## Na<sub>2</sub>CuHgF<sub>6</sub> (P2<sub>1</sub>/c, monoclinic)
r²SCAN results
N<sub>V</sub> (300 K): 3.3e+20 cm^-3
separation of the two highest valence bands in the VBM spin channel: 0.00 eV
energy offset to the valence-band maximum of the other spin channel: 0.31 eV

## LuCrO<sub>4</sub> (I4<sub>1</sub>22, tetragonal)
r²SCAN+U results
N<sub>V</sub> (300 K): 7.2e+20 cm^-3
separation of the two highest valence bands in the VBM spin channel: 0.00 eV
energy offset to the valence-band maximum of the other spin channel: 2.06 eV

## C<sub>10</sub>H<sub>10</sub>CuN<sub>6</sub>O<sub>6</sub> (P-1, triclinic)
r²SCAN+rVV10 results
N<sub>V</sub> (300 K): 1e+21 cm^-3
separation of the two highest valence bands in the VBM spin channel: 0.51 eV
energy offset to the valence-band maximum of the other spin channel: 0.22 eV

## Na<sub>3</sub>CeNp<sub>2</sub>Te<sub>6</sub> (C2/m, monoclinic)
r²SCAN+rVV10 results
N<sub>V</sub> (300 K): 2e+20 cm^-3
separation of the two highest valence bands in the VBM spin channel: 0.00 eV
energy offset to the valence-band maximum of the other spin channel: 0.94 eV

## MgFeCr<sub>4</sub>O<sub>8</sub> (Cm, monoclinic)
r²SCAN+U results
N<sub>V</sub> (300 K): 7.4e+20 cm^-3
separation of the two highest valence bands in the VBM spin channel: 0.69 eV
energy offset to the valence-band maximum of the other spin channel: 0.96 eV

## Gd4Si2O7S3 (I41/amd)
r²SCAN results
N<sub>V</sub> (300 K): 2.5e+20 cm^-3
separation of the two highest valence bands in the VBM spin channel: 0.00 eV
energy offset to the valence-band maximum of the other spin channel: 0.01 eV

## ZnRh<sub>5</sub>S<sub>8</sub> (F-43m, cubic)
r²SCAN results
N<sub>V</sub> (300 K): 6e+20 cm^-3
separation of the two highest valence bands in the VBM spin channel: 0.00 eV
energy offset to the valence-band maximum of the other spin channel: 0.18 eV

## PbInMoF6 (P-31c)
r²SCAN+U results
N<sub>V</sub> (300 K): 3.4e+20 cm^-3
separation of the two highest valence bands in the VBM spin channel: 0.07 eV
energy offset to the valence-band maximum of the other spin channel: 0.46 eV